Simulation summary

| crystal | space group | system | theory | remark | result |
|---|---|---|---|---|---|
| mono-H-terminated Si(111), one H per top-layer Si | - | etch step (*Si)SiBr3 + Br2(g) → *SiBr + SiBr4(g) (Br2 breaking the last Si-Si back bond), lateral cell area of 1.15 nm² | transition-state theory on r2SCAN+rVV10 | this method missed its lab check on barriers; a lower path may exist | log10 of the rate of crossing the barrier in s⁻¹ (from the gas at 1 Torr, per free site, 25 °C) -17.0; log10 of the rate of crossing the barrier in s⁻¹ (from the gas at 1 Torr, per free site, 250 °C) -8.9; log10 of the rate of crossing the barrier in s⁻¹ (from the gas at 1 Torr, per free site, 600 °C) -4.4; log10 of the rate constant of crossing the barrier in s⁻¹ (from the adsorbed state, 25 °C) -11.8; log10 of the rate constant of crossing the barrier in s⁻¹ (from the adsorbed state, 250 °C) -1.5; log10 of the rate constant of crossing the barrier in s⁻¹ (from the adsorbed state, 600 °C) 4.0 |
| gas-phase reaction Si(OMe)3(dmae) → Si(OMe)3 + dmae | - | dmae: 2-dimethylaminoethoxo | PBE0-D3(BJ) | not checked against measurements | bond dissociation enthalpy at 298 K 479.8 kJ/mol; reaction entropy at 298 K and 1 bar 210 J/(mol K) |
| a single Co adatom on Ir(111) | - | - | transition-state theory on r2SCAN+rVV10 | this method missed its lab check on barriers; the prefactor is assumed, and may be tenfold off | rate per path of hopping in the easiest direction (25 °C) 1.5e+09 s⁻¹; rate per path of hopping in the easiest direction (100 °C) 1e+10 s⁻¹; rate per path of hopping in the easiest direction (250 °C) 9.5e+10 s⁻¹; rate per path of hopping in the easiest direction (400 °C) 3.5e+11 s⁻¹ |
| Σ13 coincidence site lattice (510)[001] symmetric tilt boundary in body-centred cubic Ta | - | - | r2SCAN meta-GGA | this method missed its lab check | grain boundary energy 1.392 J/m²; excess volume per area 0.18 Å |
| clean Ru(0001) surface | - | reaction SiMe3(NHSiMe3) → C6H18NSi2* + H* (by C-H scission; SiMe3(NHSiMe3) = hexamethyldisilazane), 10 Pa gas pressure, 1.01 nm² cell | transition-state theory on optB88-vdW//r2SCAN+rVV10 | r2SCAN+rVV10 missed its lab check on sticking probabilities; with estimated vibrations | Arrhenius activation energy of the reaction from the adsorbed state (250 °C) 0.49 eV; log10 of the rate constant of the reaction from the adsorbed state in s⁻¹ (250 °C) 5.9; log10 of the reverse rate constant in s⁻¹ (250 °C) 0.5; log10 of the reaction probability per collision (250 °C) -3.4 |
| hydroxylated α-Al2O3(0001) (15.3 bridging OH/nm²) | - | loss peak (mostly the O-H stretch of OH bonded to two Al; the higher in wavenumber of 2 such) in the infrared difference spectrum (after less before, reacting groups only, field normal to the surface, 20 cm-1 line width) of the step O-H* + MoOCl4 → O-MoOCl3* + HCl, lateral cell size 1.4 nm² | r2SCAN+rVV10 | such values missed their lab check in r2SCAN+rVV10; the product may have lower forms | harmonic wavenumber 3865 cm-1 |
| am-InGaZnO4 with a surface OH concentration of 6.9 per nm² | - | C atom (bonded to 3 H and N; C-N 1.46 Å) of intact adsorbed ZrCp(NMe2)3, θ = 0.86 nm⁻² | HSE06 ΔSCF on r2SCAN+rVV10 geometries | its lab check passed, but had no case like this; one small patch, and a learned potential made the glass; the surface is metastable, as it has a lower form; at best metastable, as a reacted form is lower | core-level C 1s binding energy (from the vacuum level of the adsorbate-free surface, calibrated to one measured line) 289.61 eV |
| Pd (single atom) / free-standing pristine 1L 1H-MoS2 | - | at the site where it adsorbs | r2SCAN+rVV10 | this method missed its lab check | distance from the sheet's mid-plane 2.81 Å |
| Ge | Fd-3m | As on Ge's site at the 30° Shockley partial, Burgers vector 1/6⟨112⟩, line along ⟨110⟩, glide plane (111), core structure: glide set, with its core atoms paired along the line, one defect per 16.1 Å of line | r2SCAN meta-GGA | this method missed its lab check in Si | binding energy to the dislocation (positive if they attract, charge +1) 0.17 eV |
| F-covered AlN(10-10) at a coverage of 19.4 F atoms/nm², starting from the clean surface | - | reaction HF(g) → F(surface) + 1/2 H2(g), lateral cell area of 0.93 nm² | HSE06//r2SCAN+rVV10 | not checked against measurements; a rebuilt layer, which a real surface needn't reach | mean reaction energy (from zero up to this coverage) -0.84 eV |
| the gas-phase dissociative ionization e⁻ + Ta(OEt)3 → Ta(OEt)2 + OEt⁺ (rearranged) + 2 e⁻ | - | - | r2SCAN-D4//ωB97X-D3(BJ) | not checked against measurements; a ground state's spin is unsure | thermochemical threshold energy at 0 K 11.06 eV |
| clean InP(110) surface | - | reaction Zn (adatom) + In (top layer) → Zn (top layer) + In (adatom) (an adatom's exchange into the top layer), 1.47 nm² slab cell | ωB97M-V//r2SCAN+rVV10 | not checked against measurements | reaction energy -0.31 eV |
| aqueous conversion of [In(CHN4)(H2O)5]²⁺ (octahedral, singlet, ligand bound by 1 ring N) to [In(CHN4)(H2O)6]²⁺ (pentagonal bipyramidal, singlet, ligand bound by 1 ring N) | - | balanced by liquid water; ligand, in any protonation state: tetrazolate | ωB97M-V/SMD//B3LYP-D4 with 12 explicit outer waters and a learned potential's vibrations | not checked against measurements; unsure by about 10 kJ/mol | standard Gibbs energy change at 25 °C 28.0 kJ/mol |
| gas-phase dissociative ionization e⁻ + ZnMe(SMe) → Zn(SMe) + CH3⁺ + 2 e⁻ | - | - | ωB97M-V//ωB97X-D3(BJ) | not checked against measurements | thermochemical threshold energy at 0 K 12.87 eV |
| reaction Ru(CH3C(O)CC(CH3)O)(acac)* → Ru(acac)* + CH3C(O)CC(CH3)O* on Ru/Si-terminated CsCl-type RuSi(110) | - | acac: acetylacetonate | harmonic transition-state theory on optB88-vdW//rev-vdW-DF2 | the same calculation in rev-vdW-DF2 missed its lab check on barriers; the saddle has no imaginary mode on a rigid slab | log10 of the forward rate constant in s⁻¹ (200 °C) 2.9; log10 of the forward rate constant in s⁻¹ (300 °C) 4.9; log10 of the forward rate constant in s⁻¹ (400 °C) 6.2; log10 of the backward rate constant in s⁻¹ (300 °C, per site at unit coverages) 2.2 |
| phosphosilicate glass (P/Si molar ratio 0.125, simulated as Si32P4O74) | - | reaction Si-O + HCl → Si-Cl + H-O of one molecule with one Si-O bond, breaking one 1.63 Å bond, chosen for its low saddle-point energy, between an attacked Si with 4 O ligands and a leaving O linking 2 Si at an angle of 127° | transition-state theory on r2SCAN+rVV10 | not checked against measurements; the glass is a bond-switching model; rough, as the saddle's unstable mode wasn't resolved; no tunnelling or back reaction | log10 of the prefactor in s⁻¹ (including the zero-point term, 900 °C) 11.6 |
| rhombohedral-stacked WSe2 bilayer in the AbA BcB configuration | - | under a normal load of 2 GPa, stacking sequence read from the bottom, uppercase = anion | r2SCAN+rVV10 | not checked against measurements | interlayer spacing between the facing atomic planes 3.062 Å; electrostatic potential step (vacuum above minus below) -73.4 mV; interlayer shear mode of rigid layers 18.4 cm-1; interlayer breathing mode of rigid layers 33.3 cm-1; splitting of the top two valence bands at K 86 meV; mean electrostatic potential at the upper layer's atoms minus the lower's -71.2 mV |
| β-Si3N4 | P63/m | Pd on Si's site, net spin 3 μB at charge -1 and 2 μB at charge -2 | r2SCAN meta-GGA | the spin is unsure; such energies were too low in their lab check | vertical emission energy if radiative (electron capture at charge -1) 2.07 eV; vertical photoionization energy (electron release from charge -2) 3.42 eV; vertical emission energy if radiative (hole capture at charge -2) 1.57 eV; vertical photoionization energy (hole release from charge -1) 2.91 eV |
| Ta(CH3)3(NH3)Cl2/ε-TaN(10-11) (N-terminated surface) | - | - | rev-vdW-DF2 | some starts fell apart, so it may be short-lived | longest Ta-Cl bond length within the adsorbate 2.71 Å; Ta-N bond length within the adsorbate 2.31 Å |
| hydrogen-passivated Si0.5Ge0.5(100)-2×1 surface (one H on each dimer atom) | - | C atom (in C2H6Al; bonded to 3 H and Al; one of 2 alike) of reacted AlMe3 (split into C2H6Al (on Ge) and CH3 (on Si)), θ = 0.82 nm⁻² | PBEsol ΔSCF on r2SCAN+rVV10 geometries | its lab check passed, but had no case like this; one random arrangement of the alloy; other products may be lower | core-level C 1s binding energy (from the vacuum level of the adsorbate-free surface, calibrated to one measured line) 288.17 eV |
| amorphous In-Ga-Zn-O (In:Ga:Zn = 2:3:1) | - | 12 O atoms (those within 4 Å of the defect) at interstitial H (charge -1; as H on metal; nearest metals Ga at 1.8 Å, In at 2.0 Å, Ga at 2.8 Å, Ga at 3.0 Å and Ga at 3.2 Å) | r2SCAN meta-GGA | not checked against measurements; a learned potential made the glass; usually not the lowest form at this charge; without the cell's charged background, about 0.2 eV higher per unit of positive charge | mean initial-state O 1s binding-energy shift (relative to the same atoms without the defect) -0.24 eV |
| gas-phase reaction BHCl2 → BCl2 + H | - | - | a collision-limit estimate on ωB97M-V//PBE0-D3(BJ) | not checked against measurements | log10 of an upper bound on the high-pressure rate constant in s⁻¹ (200 °C) -32.2; log10 of an upper bound on the high-pressure rate constant in s⁻¹ (300 °C) -23.7; log10 of an upper bound on the high-pressure rate constant in s⁻¹ (400 °C) -17.6 |
| gaseous SnO(OH)2 | - | name: dihydroxooxotin | ωB97M-V//ωB97X-D3(BJ) | not checked against measurements; spin-contaminated | anion vertical detachment energy 3.32 eV |
| gaseous TaBr⁺ | - | quartet, cation of: tantalum monobromide | ωB97X-D3(BJ) | - | Ta-Br distance 2.316 Å |
| loss of one H atom from adsorbed Mo(CH2CHCHCH2) to the Mo(110) surface, leaving Mo(CH2CHCHCH)* and H* | - | - | rev-vdW-DF2 | this method missed its lab check | activation barrier from the adsorbed reactant 0.69 eV |
| short-circuited RhAl/BaTiO3/RhAl (001) heterostructure with Rh-terminated RhAl and with BaTiO3 in the tetragonal P4mm phase | - | 16 cation planes thick, ending in TiO2 below and BaO above, CsCl-type RhAl strained to fit the film, abrupt single-domain model, polarized toward the top interface, reached by spontaneous reversal from the opposite polarity, planes counted from the interface that the polarization points away from | r2SCAN+rVV10 | not checked against measurements; the electrode is strained by up to 5.7% | out-of-plane polar cation-anion offset in cation plane 7 0.15 Å; out-of-plane polar cation-anion offset in cation plane 8 0.13 Å; out-of-plane polar cation-anion offset in cation plane 9 0.15 Å; out-of-plane polar cation-anion offset in cation plane 10 0.13 Å; out-of-plane polar cation-anion offset in cation plane 11 0.15 Å; out-of-plane polar cation-anion offset in cation plane 12 0.13 Å |
| the reaction SiHF* → SiF* + H* on Mo/Si-terminated tetragonal MoSi2(110) | - | - | harmonic transition-state theory on optB88-vdW//rev-vdW-DF2 | the same calculation in rev-vdW-DF2 missed its lab check on barriers | log10 of the forward rate constant in s⁻¹ (200 °C) 7.1; log10 of the forward rate constant in s⁻¹ (300 °C) 8.2; log10 of the forward rate constant in s⁻¹ (400 °C) 9.0; log10 of the backward rate constant in s⁻¹ (300 °C, per site at unit coverages) 8.1 |
| F⁺ fragment ion production via e⁻ + IF4 → IF3 + F⁺ + 2e⁻ in the gas phase | - | - | r2SCAN-D4//ωB97X-D3(BJ) | not checked against measurements | thermochemical threshold energy at 0 K 19.78 eV |
| zircon-type HfSiO4 | - | magnesium in an interstitial position (Mg_i), chemical potentials referenced to the elemental phases | r2SCAN with HSE06 band edges | a lower state may be missing; not checked against measurements | formation energy with Fermi level in mid gap 0.49 eV; most stable charge with Fermi level in mid gap 2 e |
| fluorine–hafnium neutral-atom pair in isolation | - | most stable electronic state found, E = 0 for the dissociated atoms | scalar-relativistic PBE0 | not checked against measurements; lacks spin-orbit coupling, which matters here | interaction energy (1.4 Å apart) 0.299 eV; interaction energy (1.5 Å apart) -3.286 eV; interaction energy (1.6 Å apart) -5.319 eV |
| amorphous In-Ga-Zn-O (In:Ga:Zn = 1:1:4) | - | 19 O atoms (those within 4 Å of the defect) at an O vacancy holding one H (charge -1; as H on metal; the missing O was bonded to 4 Zn; nearest metals Zn at 1.5 Å, Zn at 1.7 Å, In at 2.1 Å, Zn at 2.7 Å and Zn at 3.3 Å) | r2SCAN meta-GGA | not checked against measurements; a learned potential made the glass; it may ionize in a larger cell; metals trap two of the electrons, and in HSE06 such forms are almost never as stable as charge +1; without the cell's charged background, about 0.2 eV higher per unit of positive charge | mean initial-state O 1s binding-energy shift (relative to the same atoms without the defect) -0.14 eV |
| WSi2 | - | (2 1 -3)-oriented surface, C11b structure, unreconstructed, vicinal to (110) | r2SCAN+rVV10 on rescaled PBEsol geometries | not checked against measurements | surface energy 2.95 J/m² |